First-principles data

When TaNbC2 in C2/m is calculated with PET-OMAD-S (machine-learned potential), the V/N is 12.9 Å³/atom.